formula & space group & theory & result \\
\hline
Rb2FeGaSe4 & Fddd & r2SCAN+rVV10 & Rb 4p electron count per atom (filled states) 6.0; barycentre of the filled part of the Rb 4p band referenced to the valence band edge E$_{v}$ -10.83 eV; Fe 3d electron count per atom (filled states) 6.2; barycentre of the filled part of the Fe 3d band referenced to the valence band edge E$_{v}$ -3.76 eV; Ga 4s electron count per atom (filled states) 1.0; barycentre of the filled part of the Ga 4s band referenced to the valence band edge E$_{v}$ -7.52 eV \\
HfRh$_{8}$Sb$_{2}$ & Immm & r2SCAN meta-GGA & Sb 5p electron count per atom (filled states) 3.2; centroid of the occupied Sb 5p PDOS (E$_{F}$ = 0) -4.65 eV \\
GaTaO4 & Pnc2 & r2SCAN meta-GGA & Ga 4s electron count per atom (filled states) 0.5; barycentre of the filled part of the Ga 4s band referenced to the valence band edge E$_{v}$ -5.84 eV; Ga 4p electron count per atom (filled states) 0.7; barycentre of the filled part of the Ga 4p band referenced to the valence band edge E$_{v}$ -3.87 eV; Ta 5d electron count per atom (filled states) 2.3; barycentre of the filled part of the Ta 5d band referenced to the valence band edge E$_{v}$ -3.94 eV \\
Ba$_{3}$In$_{2}$O$_{6}$ & I4/mmm & r2SCAN meta-GGA & O 2p electron count per atom (filled states) 5.2; barycentre of the filled part of the O 2p band referenced to the valence band edge E$_{v}$ -1.48 eV \\
YRuGe & I4/mmm & r2SCAN meta-GGA & Y 4d electron count per atom (filled states) 2.0; centroid of the occupied Y 4d PDOS (E$_{F}$ = 0) -2.32 eV; Ru 4d electron count per atom (filled states) 7.4; centroid of the occupied Ru 4d PDOS (E$_{F}$ = 0) -2.24 eV; Ge 4s electron count per atom (filled states) 1.3; centroid of the occupied Ge 4s PDOS (E$_{F}$ = 0) -8.93 eV \\
RbPTeO$_{5}$ & P$\bar{1}$ & r2SCAN meta-GGA & Te 5p electron count per atom (filled states) 1.9; barycentre of the filled part of the Te 5p band referenced to the valence band edge E$_{v}$ -4.57 eV; O 2p electron count per atom (filled states) 5.0; barycentre of the filled part of the O 2p band referenced to the valence band edge E$_{v}$ -2.72 eV \\
CuCo$_{2}$(AsO$_{4}$)$_{2}$ & P$\bar{1}$ & r2SCAN+U & Cu 3d electron count per atom (filled states) 9.2; barycentre of the filled part of the Cu 3d band referenced to the valence band edge E$_{v}$ -3.78 eV; Co 3d electron count per atom (filled states) 7.2; barycentre of the filled part of the Co 3d band referenced to the valence band edge E$_{v}$ -2.42 eV; As 4s electron count per atom (filled states) 0.5; barycentre of the filled part of the As 4s band referenced to the valence band edge E$_{v}$ -9.36 eV \\
NiCu$_{2}$Zn$_{9}$ & P$\bar{1}$ & r2SCAN meta-GGA & Ni 3d electron count per atom (filled states) 9.1; centroid of the occupied Ni 3d PDOS (E$_{F}$ = 0) -1.83 eV; Cu 3d electron count per atom (filled states) 9.8; centroid of the occupied Cu 3d PDOS (E$_{F}$ = 0) -3.57 eV; Zn 3d electron count per atom (filled states) 10; centroid of the occupied Zn 3d PDOS (E$_{F}$ = 0) -8.00 eV \\